First-principles data

YLuTa2O8 (I-4) / HSE06 (remark: doubtful: the cell and its end members may not have kept one structure) / energy relative to the composition-weighted average of LuTaO₄ and YTaO₄ in their I41/a forms: 0.564 meV atom⁻¹